DFT results

According to r²SCAN+rVV10, monoclinic Ba$_4$RhP (C2/m, no. 12) has a heat of formation of -0.60 eV atom⁻¹.
According to r²SCAN with spin–orbit coupling, Y2CoIr3P4 (P-4m2) has an orbital moment of Co for c-axis magnetisation of 0.035 Bohr magnetons and a Co orbital magnetic moment (spin quantization axis along a) of 0.028 Bohr magnetons.
According to DFT-r2SCAN, 193Ir Mössbauer spectroscopy of tetragonal IrAuSn$_4$ (P4/mmm, no. 123) has an Ir Mössbauer ΔE$_Q$ of 0.47 mm/s, an electric field gradient V$_{zz}$ at Ir of 3.02 ×10²¹ V/m² and an electric field gradient asymmetry η at the iridium nucleus of 0.00.
At the r²SCAN with HSE06 band edges level, a lithium interstitial in rhombohedral scandium carbodiimide (R-3c, no. 167) (remark: further charges may be stable) shows a relaxation energy for hole capture in charge state 0 of 0.39 eV, a mean phonon energy E$_{ph}$ for capture of a hole by the 0 charge state of 93 meV, a lower bound on the electron–phonon coupling strength (Huang–Rhys S) for hole capture at defect charge 0 of 4.2, a classical nonradiative hole-trapping barrier (defect charge 0 before capture) of 8.56 eV, a peak photon energy emitted if hole capture by the 0 charge state is radiative of 3.67 eV and a free-to-bound emission linewidth at 300 K (hole capture in charge state 0) of 0.46 eV.
According to DFT-r2SCAN, amorphous SrO on Ge (remark: a learned potential made the glass; this method failed its lab check) has a mass density of the insulator of 4.264 g cm⁻³ and an insulator's high-frequency relative permittivity ε$_∞$ of 3.365.
At the r²SCAN+rVV10 level, monoclinic AgTa$_2$Se$_2$S$_4$ (C2/m, no. 12) shows a density of states at the Fermi energy including spin-orbit interaction of 0.30 per eV per atom.
According to DFT-r2SCAN, GaAlS3 (Cc) has an rms displacement of S along the a axis at 298 K of 0.105 angstrom, an rms vibrational amplitude of S in the b direction at 298 K of 0.103 angstrom and a 298 K rms displacement ⟨u_c²⟩^(1/2) of sulfur atoms of 0.108 angstrom.
At the r²SCAN shifted to the HSE06 gap level, BaRhSbO6 (P312) shows a direct absorption coefficient at 589 nm of 13 per μm.